First-principles data

HSE predicts that the (001) surface of Ag₄SiO₄ (silver orthosilicate) (#86) (film thickness 4.6 Å) has a calculated minimum direct energy gap of 1.670 eV. DFT-LDA gives the (001) surface of AlFe₂ (#141) (film thickness 22.3 Å) a work function of 4.41 eV. Stillinger-Weber (force field) gives ordered Cd₀.₈Zn₀.₂S (#44) a G_H of 37.12 GPa, an E_VRH of 93.11 GPa, a Hill-averaged Poisson ratio of 0.254, a longitudinal wave velocity of the polycrystalline aggregate of 4.883 km s⁻¹, a shear sound speed (polycrystalline) of 2.804 km s⁻¹ and a Debye temperature from elastic constants of 322.6 K. TM gives Sb substituting for S (5-fold site) in BaLaAgS3 (Cmcm) (1 in 18) (remark: doubtful) a calculated largest E_g near the Fermi energy of 0.886 eV. TM gives the (110) surface of O₅RuW (#38) (film thickness 5.4 Å) a calculated energy band gap of 0.48 eV. r2SCAN+D4+SOC predicts that the (100) surface of AsIn₃P₂ (#31) (film thickness 4.2 Å) has a calculated energy band gap of 2.00 eV. r2SCAN+SOC gives the neutral Pd_V defect (site 2 of 7) in Pd₃V₁₃ (#38) (32-atom supercell, Pd-rich conditions) (remark: doubtful: it includes the strain energy of another functional's geometry) an E_form of -0.62 eV. r²SCAN gives Al₂Co₂HfIr₂Mn (#115) a DOS within ~0.4 eV of E_F of 0.235 states/eV per atom, a spin polarisation near the Fermi level of 50.93 % and a largest single-site spin moment (m_max) of 3.410 μB. r²SCAN gives the neutral V_Sb defect in Au₃Sb₂ (#14) (supercell of 30 atoms) a DOS within ~0.4 eV of E_F of 0.368 states/eV per atom. r2SCAN+D3(BJ) predicts that the (010) surface of double perovskite AlCa₂NbO₆ (film thickness 8.1 Å) has an ionisation energy of 6.13 eV. GGA-PBEsol predicts that a neutral Sc vacancy (4-fold site) in Sc6RuCo (I4/mmm) (32-atom cell) (remark: doubtful) has a net μ_spin per cell of 2.099 μB. r²SCAN gives AsGaInN (#156) a cell volume per atom of 19.0 Å3/atom.